At the DFT-r2SCAN level, SrCrSnAs₂ [R3m] shows an E_f of -0.51 eV atom⁻¹.
According to optB86b-vdW, from the elastic constants, Be₂PdBr₆ [C2/m] has a polycrystalline longitudinal sound velocity of 2.25 km s⁻¹, a polycrystalline shear wave velocity v_s of 1.23 km s⁻¹ and a Debye temperature θ_D calculated from elastic constants of 127 K.
At the DFT-r2SCAN level, Ni₂SbTe [P6̄m2] shows a D_calc of 8.60 g/cc, an energy relative to competing phases of 42 meV atom⁻¹, an atomisation energy per atom of 3.73 eV atom⁻¹ and a density of states at the Fermi level of 0.59 per eV per atom.
According to DFT-r2SCAN, MgZnAlNbO6 [R3] has a rigidity modulus of 101 GPa and an elastic modulus of 260 GPa.
At the r2SCAN+rVV10 level, GeTeSe [P-1] shows a V/N of 31.5 Å^3/atom.
At the a learned potential, at 300 K with vibrations, on a structure that the potential relaxed and DFT didn't level, In₅Al₇O₁₈ [P3̄1m] shows a vibrationally corrected equilibrium volume at room temperature (machine learning interatomic potential) of 10.46 Å^3/atom.
At the DFT-HSE06 level, Sr₅GeAs₂ [Pnma] shows a V/N of 34.5 Å^3/atom.
At the DFT-r2SCAN level, LaCo₁₄B₂ [I4/mmm] shows a rigidity modulus of 86 GPa and an elastic modulus of 222 GPa.
According to DFT-HSE06, CuFeO2 [R-3] has a theoretical band gap of 2.31 eV. In the lab, CuFeO2 (delafossite, R-3m) shows a band gap of 1.5 eV (indirect, approximate).
At the r2SCAN+rVV10 level, the (112̄0) facet of Cs₃TlI₄ [R3̄m] shows a surface energy of 0.20 J m⁻².
According to DFT-r2SCAN, SrInRuO₅ [Pbam] has a theoretical minimum vertical gap between the valence and conduction bands of 0.58 eV.
At the DFT-r2SCAN level, CaMnBeP₂ [P3̄m1] shows a stabilisation energy of spiral magnetic order with respect to the lowest-energy collinear order of 0.0 meV per magnetic atom, an angle away from parallel or antiparallel alignment for the spiral's nearest rotating spins of 0.00 deg and a spin-spiral twist rate q of 0 ° per nm.